According to DFT-HSE06, the (100) facet of Ta-Co compound Ta4Co5 [I4/mmm] (12.0 Å film) (remark: doubtful: it includes the strain energy of another functional's geometry) has a surface energy σ of 3.22 J m-2.
According to DFT-PBEsol, the (100) facet of Hf-Ga-Al compound HfGaAl [P4/nmm] (5.8 Å film) has a surface energy σ of 1.84 J m-2.